DFT results

Task: estimate the HISS result for the neutral point defect V_Ge (site 4 of 7) in rhombohedral Sn5Si2Ge7 in R3m, No. 160 (supercell size: 42 atoms).
Answer: density of electronic states g(E) within roughly 0.4 eV on either side of the Fermi level 0.144 states/eV per atom

Q: What does r2SCAN+D3(BJ) give for the neutral point defect V_As in monoclinic Sc3AsTe3 in P21/m, No. 11 (supercell size: 28 atoms)?
A: The density of electronic states g(E) within roughly 0.4 eV on either side of the Fermi level is 0.257 states/eV per atom.